Formula, Symmetry, Functional, Volumetric mass density [g/cm^3], Cohesive energy per atom [eV atom⁻¹]
orthorhombic NaSi3As3, "Cmc21, #36", r²SCAN+rVV10, 3.34, 3.79